Computed values

Cs2Bi2V2WO12 [C2/c] / r2SCAN / formation energy: -2.19 eV per atom